Computed values

Compound	Symmetry	Case	Theory	Remark	Result
NbOSe	Cmmm	-	PBEsol	-	calculated band gap 0.00 eV
WNbS4	Cm	uniaxial strain ε = -3% along [010]	rev-vdW-DF2	-	calculated band gap 0.00 eV
ZrSiC2	P6_3mc	-	r2SCAN	-	hole mass (harmonic mean over directions) 0.279 m_e
1T-titanium diselenide	-	-2% biaxial strain parallel to (0001)	r2SCAN	-	density of states within about 0.2 eV of the Fermi level 0.254 states/eV per atom; mean Fermi velocity 3.955 10⁵ m/s
CuO (cupric oxide)	-	freestanding sheet, using the SnO cell parameters	r2SCAN	-	density of states within about 0.4 eV of the Fermi level 0.444 states/eV per atom
WMo5N6	C2/m	-	PBE	-	shortest distance from Mo to its first shell of neighbours 2.174 Å; longest distance from Mo to its first shell of neighbours 2.200 Å
HgBaF2Cl2	R-3m	-	BLYP	-	calculated smallest direct gap 1.825 eV
Ga6SSe2Te6	-	freestanding sheet	r2SCAN	doubtful	work function 5.16 eV
NbTaLi2O6	R3	+1.2% biaxial strain parallel to (0001)	PBE	doubtful	mean electron effective mass 3.01 electron masses
PbSn9	C2	-	MACE-MPA-0 (machine-learned potential)	-	formation energy 0.04 eV per atom
Al2GaB2N5	R3m	-	PBEsol	-	hole mass (harmonic mean over directions) 0.680 m_e
BiMn2SrO6	I4mm	-	r2SCAN	-	calculated band gap 0.00 eV
ScK2BO4	F-43m	-	r2SCAN	-	volume 15.1 Å³ per atom
CsNaSe	F-43m	-	PBE+D3(BJ)+SOC	-	formation energy -1.04 eV per atom
GaCu2N2I	I-4m2	using the Cu2AlN2I cell parameters	PBEsol	-	density of states within about 0.2 eV of the Fermi level 0.426 states/eV per atom
KCoF3 (potassium cobalt fluoride)	P4/mmm	-	r2SCAN	doubtful: the run may have ended in a false, metastable or unconverged electronic or spin state	lattice constant a 4.020 Å; lattice constant c 4.061 Å